adsorbate-free Cu(111), S atom (bonded to 2 C, and to 2 Cu of the surface) of intact adsorbed Et2S, areal coverage of 1.14 per square nanometer
functional: r2SCAN+rVV10
S–C bond length: 1.83 angstrom
S–Cu(surf) bond length: 2.29 angstrom
z coordinate relative to the highest non-hydrogen atom of the slab without adsorbate: 2.0 angstrom